Formula; Symmetry; Theory; Result
Tl3SeBr; C2/m, No. 12; r2SCAN+rVV10; energy spacing of the two uppermost valence bands 0.55 eV
PdSe2S4Br2; P-1, No. 2; r2SCAN+rVV10; formation enthalpy -0.14 eV per atom
TaVPd4; Pmmm; r2SCAN with spin–orbit coupling; "magnetocrystalline anisotropy energy per unit volume 0.29 MJ/m³; magneto-crystalline anisotropy energy E_MCA 0.16 meV per magnetic atom"
C20H26MnN4O12S2; P-1, No. 2; r2SCAN+rVV10; "carbon 2p occupation number per atom 2.6; VBM-referenced center of mass of the occupied C 2p partial DOS -6.12 eV; oxygen 2p occupation number per atom 5.0; VBM-referenced center of mass of the occupied O 2p partial DOS -4.67 eV; sulfur 3p occupation number per atom 1.2; VBM-referenced center of mass of the occupied S 3p partial DOS -7.59 eV"
Ba3PtAg2; P2/m, No. 10; r2SCAN; "avg. Bader charge (Ba) 1.15 e; avg. Bader charge (Pt) -1.62 e; avg. Bader charge (Ag) -0.92 e"
NaBaIrF6; P312, No. 149; r2SCAN; electron effective mass 6.80 m0
Zr3TiSb2P2; P3m1, No. 156; r2SCAN; formation enthalpy -1.21 eV per atom
Ca2Pd4GaSi3; P-4m2, No. 115; r2SCAN; "plasma frequency 5.15 eV; vF,rms 6.16 ×10⁵ m/s; bulk resistivity × electron mean free path 11.9 ×10⁻¹⁶ Ω m²; min. plasma freq. 4.26 eV; maximum plasma frequency 5.54 eV; product of bulk resistivity and mean free path (ρ0λ) along the optimal axis 9.88 ×10⁻¹⁶ Ω m²"
CuNiRhF6; P42nm, No. 102; r2SCAN+U; "me* (∥ ab) 3.7 m0; electron effective mass along c 15 m0"
Cs3AcF7; Cm, No. 8; HSE06; "calculated smallest direct gap 1.68 eV; calculated band gap with SOC 1.54 eV"
FeGa2(PO4)3; C2, No. 5; HSE06; calculated smallest direct gap 4.52 eV
Ac2MnCrO6; Cmmm; r2SCAN+U; "Mn 3d PDOS at EF (states/eV/Mn atom) 0.20; Cr 3d PDOS at EF (states/eV/Cr atom) 0.022; Ac 6d PDOS at EF (states/eV/Ac atom) 0.001; Ac 5f PDOS at EF (states/eV/Ac atom) 0.001; O 2p PDOS at EF (states/eV/O atom) 0.028"
MoPd3; Pmmn; r2SCAN; electronic DOS at the Fermi energy 0.68 per eV per atom
Cs3NaPt2(CN)8·3H2O; C2/c, No. 15; r2SCAN+rVV10; formation enthalpy -0.50 eV per atom
WMoTe2Se2; P3m1; r2SCAN+rVV10 shifted to the HSE06 gap; "refractive index extrapolated to infinite wavelength 3.78; high-frequency dielectric constant 14.3; n(589 nm) 4.52; long-wavelength Δn 0.787; Δn at 589 nm 1.119; direct absorption onset at α = 1 μm⁻¹ 1.49 eV"
Al2Ge2O7; C2/c, No. 15; r2SCAN; r2SCAN band gap before spin-orbit correction 4.44 eV
Y4BS3; Cmmm, No. 65; r2SCAN; "rigidity modulus 63.6 GPa; Young's modulus (Y) 155 GPa; Poisson's ratio σ 0.22; D_calc 4.58 g/cm3; B 90.6 GPa; A^U 0.34"
K2Na4Ge2O7; P21, No. 4; r2SCAN; energy spacing of the two uppermost valence bands 0.00 eV
HfNbNiSi2; C2/m, No. 12; r2SCAN; "Fermi-level density of states g(EF) in the presence of SOC 0.46 per eV per atom; E_coh with spin-orbit coupling 6.07 eV per atom"
BaPbHgO2I2; Cm, No. 8; r2SCAN+rVV10 shifted to the HSE06 gap; "direct absorption onset at α = 1 μm⁻¹ 3.46 eV; calculated E_onset − Eg 0.06 eV; direct absorption onset at α = 10 μm⁻¹ 3.82 eV; absorption coefficient at 589 nm from direct transitions 0.00 per μm; theoretical maximum power conversion efficiency of a 0.5 μm thick solar cell from direct absorption 1.3 %"
EuRhIn; Pnma; r2SCAN; "avg. Bader charge (Eu) 1.25 e; avg. Bader charge (Rh) -1.29 e; avg. Bader charge (In) 0.05 e"
Sr3Ag4Al4; I-43m, No. 217; r2SCAN; formation enthalpy -0.28 eV per atom
NiCmO3; Pnma, No. 62; r2SCAN+U; "ρ × λ (worst axis) 44.3 ×10⁻¹⁶ Ω m²; spin polarisation of the current 100 %"
Li4V2OF7; Cm, No. 8; r2SCAN+U shifted to the HSE06 gap; "real part of the refractive index for E ∥ b at 589 nm 0.37; n(589 nm) for E ⊥ bc 1.52; refractive index along the c axis at 589 nm 1.56"
Ba2PtZn3Ga4; P-4m2, No. 115; r2SCAN; ρ × λ (worst axis) 35.5 ×10⁻¹⁶ Ω m²
AgIr4S8; C2/m, No. 12; r2SCAN; electronic DOS at the Fermi energy 0.32 per eV per atom
C8H5ClIN3; Pna21, No. 33; r2SCAN+rVV10; "carbon 2p occupation number per atom 2.7; VBM-referenced center of mass of the occupied C 2p partial DOS -4.99 eV; hydrogen 1s occupation number per atom 0.7; VBM-referenced center of mass of the occupied H 1s partial DOS -6.06 eV; nitrogen 2p occupation number per atom 3.1; VBM-referenced center of mass of the occupied N 2p partial DOS -4.91 eV"
Ti4MoCu; P4/mmm, No. 123; r2SCAN; "wavelength of the reflectance dip 390 nm; minimum reflectance of the dip 50 %"
Mg3HfCo8; R3m, No. 160; r2SCAN; calculated band gap with SOC 0.00 eV
LaCoNi; P-6m2; r2SCAN; maximum sphere-projected spin moment 1.51 Bohr magnetons
NbGe2; I4/mmm, No. 139; r2SCAN; "real part of the relative permittivity at 633 nm 7.9; imaginary part of the relative permittivity at 633 nm 24"
BaGa2SiSe6; P1, No. 1; r2SCAN+rVV10; "avg. Bader charge (Ba) 1.55 e; avg. Bader charge (Ga) 1.06 e; avg. Bader charge (Si) 2.23 e; avg. Bader charge (Se) -0.98 e"